When the aluminum-tungsten pair (Al_Zr–W_Hf) in HZO (HfZrO4) (space group Pc) (polar orthorhombic phase, Hf and Zr in alternate (001) planes, charge -1, spin 1, about C1 symmetry, nucleus: Zr with 7 O at 2.04 to 2.28 Å, 3.46 Å from the atom with the most spin) is calculated with r²SCAN on HSE06 geometries (remark: hardly checked against measurements for such a metal; the isotropic part is numerically unsure by about 3 MHz; the isotropic part lacks core polarization; in a test radical the isotropic part was over 25% off the all-electron value), the a_iso(⁹¹Zr) is -6.20 MHz.